MoTaTe₄ (#187), point defect Sb_Mo, 1 in 4
functional: rev-vdW-DF2
remark: doubtful: the cells may differ in a second way, such as a distortion that only some of them made, so their differences needn't come from the stated change
N(E) within ~0.4 eV of EF: 0.633 states/eV per atom

(101̄1) corundum-type indium sesquioxide surface (#167), 6.9 Å film
functional: SevenNet-0 (machine-learned potential)
surface energy γ: 0.75 J/m2

ordered In₀.₇₅Ga₀.₂₅As (#215), point defect Sn_Ga, 1 in 4
functional: PBEsol
remark: doubtful: it includes the strain energy of another functional's geometry
substitutional energy: 0.88 eV

(110) chalcopyrite copper gallium selenide surface, 7.9 Å film
functional: PBEsol
theoretical energy gap: 1.12 eV
experimental value: bulk CuGaSe2 (chalcopyrite, I-42d): band gap 1.7 eV